A surface Si atom (bonded to H and 2 Si, and to C of the adsorbate; 1.4 Å below the adsorbate-free surface's top heavy atom) beside reacted butanal (inserted into a surface Si-Si bond) on Si(100)-(2×1) with one OH and one H coadsorbed on each dimer in a non-alternating arrangement along the row (at a coverage of 0.85/nm²) was studied in PBEsol ΔSCF on r2SCAN+rVV10 geometries (remark: other products may be lower), where its core-level Si 2p3/2 binding energy (from the vacuum level of the adsorbate-free surface, calibrated to one measured line) equals 103.97 eV and its core-level Si 2p3/2 binding-energy shift (relative to the substrate's own line) equals 0.26 eV.